First-principles data

Calculations on amorphous C63B20N17 at 2.877 g/cm³ with r2SCAN+rVV10 (remark: a learned potential made the glass) yield a mean coordination of 3.44, a mean bond length of 1.510 Å, a formation energy of 0.231 eV/atom and a pressure of 9.2 GPa.